{"formula": "SnSiGe₂", "sg": "P3m1", "xc": "PET-OMat-S (machine-learned potential)", "E_form [eV per atom]": 0.09}
{"formula": "half-Heusler TiCoAs", "sg": "F-43m", "case": "at 10 GPa", "xc": "r2SCAN+rVV10", "frequency of the lowest Γ-point optical mode (negative values denote imaginary frequencies) [1/cm]": 281.3}